Simulation summary

At the r2SCAN ΔSCF with a full core hole level, the +1% strained H$_2$N-Si-O-Si(O)(O)-H surface dimer shows an O 1s CLS of -0.25 eV and a right-atom Si 2p core level shift of 3.10 eV.
According to VASP (PBE, initial state), the H$_3$CO–Si–CH$_2$–Si–NH$_2$ surface dimer under −1% strain has an O 1s CLS of 0.23 eV and a right-atom Si 2p core level shift of 0.04 eV.